Computed values

Sc8GeP3Se4 (R-3m) by r²SCAN -> distance between the nearest scandium and phosphorus atoms 2.63 Å, distance between the nearest scandium and germanium atoms 2.65 Å, distance between the nearest scandium and selenium atoms 2.77 Å
KTlSiF6 (P312) by r²SCAN -> distance between the nearest silicon and fluorine atoms 1.70 Å, distance between the nearest potassium and fluorine atoms 2.58 Å, distance between the nearest thallium and fluorine atoms 2.84 Å
Rh2CrGe (I4/mmm) by r²SCAN -> distance between the nearest rhodium and chromium atoms 2.64 Å, distance between the nearest rhodium and germanium atoms 2.64 Å
Ba3Ag9Al2 (Immm) by r²SCAN -> distance between the nearest silver and aluminum atoms 2.69 Å, closest Ag–Ag contact distance 2.78 Å, distance between the nearest barium and silver atoms 3.40 Å